[r²SCAN+D3(BJ)-ATM] In6PAs5 (P3m1, no. 156) (remark: doubtful: the gap is so narrow that the bands may be inverted): mean electron effective mass = 0.02 m_e